Ti in P63/mmc, He trapped at a vacancy, vacancies in equilibrium, under 1 bar of He, if no compound forms / PBEsol on rescaled r2SCAN geometries (remark: not checked against measurements) / log10 of the solubility in He atoms per host atom (100 °C): -55.1 / log10 of the solubility in He atoms per host atom (400 °C): -32.7 / log10 of the solubility in He atoms per host atom (800 °C): -22.3